Calculated properties

With r²SCAN, we obtain for an In atom (bonded to 5 O; 3.88 Å from the defect) at an O vacancy holding two H (charge 0; as two H on metals; the missing O was bonded to 2 Ga and 1 Zn; nearest metals Ga at 1.9 Å, Zn at 2.1 Å, Ga at 2.2 Å, In at 3.4 Å and Ga at 3.7 Å) in a-InGaZnO4 at a low density of 5.24 g/cm³ (remark: such values missed their lab check, which had only other elements; a learned potential made the glass) a C_Q (e²qQ/h) of ¹¹⁵In of 287 MHz and an asymmetry parameter η of the electric field gradient tensor of 0.66.
With optB88-vdW//r2SCAN+rVV10, we obtain for (1-ethyl-1,4-cyclohexadiene)(ethylbenzene)ruthenium adsorbed on a full inhibitor layer of butanal (bound by butanal → C4H7O* + ½ H2; 5.6 per nm²), less one molecule per cell, on clean (100)-oriented TiN surface (1.78 nm² cell) (remark: not checked against measurements) an E_ads of the molecule (negative = bound) of -0.92 eV.
With LDA, we obtain for antipolar HfO2 (orthorhombic, Pbca, No. 61) with cation-site occupancies of 6.25% Al and 3.12% Si and a compensating O-site vacancy fraction of 1.56% (stress-free, one quasi-random Hf29Al2SiO63 cell) (remark: not checked against measurements) a shortest pseudocubic lattice parameter of 4.945 Å, a length of the middle pseudocubic axis of 4.986 Å and a max(a_pc, b_pc, c_pc) of 5.120 Å.
Calculations on a slab model of the monoclinic HfO2 (100) surface (P21/c, free-standing, 6 cation layers) (at -3% biaxial strain, bare) with PBEsol in Quantum ESPRESSO on r2SCAN+rVV10 geometries (remark: not checked against measurements) yield a surface energy σ (mean of both faces, relative to the equally strained crystal) of 1.91 J/m².
Calculations on a Cl atom (bonded to Hf, and to Ru of the surface; one of 2 alike) of intact adsorbed HfCp2Cl2 on O(2×2)/Ru(0001) surface with hcp-site O at 1/4 ML coverage (coverage 0.99 per nm²) with r2SCAN+rVV10 yield an internuclear distance of the chlorine-hafnium bond of 2.70 Å, a distance from adsorbate Cl to the bonded surface Ru atom of 2.48 Å and a vertical distance above the highest heavy atom of the adsorbate-free surface of 1.2 Å.
With LDA, we obtain for perovskite SrTiO3 with 3 Ti replaced by Hf in a supercell of 8 formula units (one quasi-random cell, stress-free, space group P1, pseudocubic axes a ≤ b ≤ c) (remark: not checked against measurements; the cell is polar, so this may be a frozen ferroelectric's response; omits the quantum motion that keeps real SrTiO3 non-polar; includes local shifts around the defects) an ionic contribution to the polarization based on formal charges of 9.9 μC cm⁻².
With r2SCAN on r2SCAN+rVV10 geometries, we obtain for 2H-WSe2 (P63/mmc) with Ta on 3.12% of the W sites (5.0×10²⁰ cm⁻³) (bulk layered crystal, periodic array of neutral dopants, at the undoped r2SCAN+rVV10 lattice, no spin-orbit coupling) (remark: the same calculation in HSE06 missed its lab check) a computed doped-minus-undoped band gap difference using the host-like band edges of -0.029 eV.
Calculations on interstitial B in zinc-blende AlAs (F-43m) (charge +1, no free-carrier scattering) with r2SCAN + T-matrix and Boltzmann transport (remark: this method missed its lab check on dopants that give free carriers; the defect's scattering is probably a little low) yield a phonon thermal conductivity at 300 K and a defect density of 1 × 10¹⁷ cm⁻³ of 99.9 W/(m·K), a lattice thermal conductivity at 300 K for a defect concentration of 1 × 10¹⁸ cm⁻³ of 95.0 W/(m·K), a κ_lat(300 K) at a defect concentration of 1×10¹⁹ cm⁻³ of 71.3 W/(m·K), a κ_ph (T = 300 K, N_def = 1 × 10²⁰ cm⁻³) of 32.0 W/(m·K) and a κ_lat(300 K) at a defect concentration of 1×10²¹ cm⁻³ of 11.1 W/(m·K).
With r2SCAN+rVV10, we obtain for antipolar Hf0.5Zr0.5O2 (orthorhombic, Pbca, No. 61) with cation-site occupancies of 12.5% Y and 6.25% Ce and a compensating O-site vacancy fraction of 3.12% (stress-free, one quasi-random Hf13Zr13Y4Ce2O62 cell) a shortest pseudocubic lattice parameter of 5.097 Å, a length of the middle pseudocubic axis of 5.144 Å and a max(a_pc, b_pc, c_pc) of 5.270 Å.
Calculations on a Zn atom (bonded to 4 O at 1.93 to 2.02 Å) in amorphous In-Ga-Zn oxide (In:Ga:Zn = 2:1:1) (defect-free, quenched sample 2) with HSE06 on r2SCAN geometries (remark: such values missed their lab check; a learned potential made the glass) yield a ⁶⁷Zn quadrupole coupling C_Q (eQV_zz/h) of -17.8 MHz.
Calculations on SiCl4 + Al(CH3)3 → SiCl3CH3 + Al(CH3)2Cl (gas-phase ligand exchange) with PBE0-D3(BJ)//ωB97X-D3(BJ) (remark: not checked against measurements) yield a reaction enthalpy ΔH_r (298 K) of -104.9 kJ/mol.
With transition-state theory with Eckart tunneling on PBE0-D3(BJ)//ωB97X-D3(BJ), we obtain for the gas-phase reaction SiCl(CH3)3 + Si(NH2)(OSiH3)3 → Si(CH3)3(NH2) + SiCl(OSiH3)3 (second reactant: a molecular model of an amino group on oxide; surface modeled: silicon oxynitride) (remark: not checked against measurements) a log₁₀ of the rate coefficient in cm³ molecule⁻¹ s⁻¹ at 100 °C in the high-pressure limit of -28.8, a log₁₀ of the rate coefficient in cm³ molecule⁻¹ s⁻¹ at 200 °C in the high-pressure limit of -26.4, a log₁₀ of the rate coefficient in cm³ molecule⁻¹ s⁻¹ at 300 °C in the high-pressure limit of -24.9 and a log₁₀ of the rate coefficient in cm³ molecule⁻¹ s⁻¹ at 400 °C in the high-pressure limit of -23.8.
Calculations on a parallel MoS2 bilayer whose stacking order changes from AbA BcB to AbA CaC as one layer slides over the other (under a vertical pressure of 8 GPa, sites lettered from the bottom, anions in capitals) with rev-vdW-DF2 (remark: the same calculation in r2SCAN+rVV10 missed its lab check; sensitive to the choice of valence shells) yield a shear soliton width (Frenkel-Kontorova model) of 1.98 nm.
Calculations on the reaction [C4H7O2]* + Ru(tmm)(CO)3 → [C4H7O2]Ru(tmm)(CO)2* + CO (Ru(tmm)(CO)3 = tricarbonyl(trimethylenemethane)ruthenium) at a full inhibitor layer of butanoic acid (bound by nPrCOOH + OH* → C4H7O2* + H2O; 0.7 per nm²) on amorphous SiO2 with a methylated surface, used as a model of SiOCH, having 2.8 Si-CH3 and 1.4 OH per square nanometer (1.45 nm² cell) with rev-vdW-DF2//r2SCAN+rVV10 (remark: not checked against measurements; one patch of a glass that a learned potential made; the slab may have a lower form) yield a reaction energy to the adsorbed products, relative to the separated reactants of 0.94 eV and a reaction energy from the separated reactants to the separated products of 1.11 eV.
Calculations on the reaction H* + H* → H2(g) (recombinative desorption) at two neighbouring rebonded atoms at a step's foot (Ge-H and Ge-H) on otherwise clean silicon (001) surface with (2×1) terraces separated by rebonded SB steps (4.73 nm² cell) with rev-vdW-DF2//r2SCAN+rVV10 (remark: not checked against measurements; a structure isn't fully relaxed; the steps were kept buckled, though a level form with spins is lower in some methods) yield a reaction energy including product desorption of 1.08 eV, a ΔE(ads. products), pre-desorption reaction energy of 1.01 eV and an E_des (product) of 0.07 eV.
With r2SCAN on HSE06 geometries, we obtain for the V_{C}–As_{Si} center in 4H-silicon carbide (4H polytype, charge 0, spin 1/2, on the hexagonal site of Si and the quasi-cubic site of C, about Cs symmetry, nucleus: As with 3 C at 1.97 to 2.01 Å, part of the defect, 3.07 Å from the atom with the most spin) a C_Q(⁷⁵As) of -168 MHz and a Voronoi spin population of the atom of 0.034 electrons.